Formula; Symmetry; Functional; G-modulus [GPa]; Modulus of elasticity in tension [GPa]
Hg2ZnTe3; Cc; r²SCAN+rVV10; 17; 44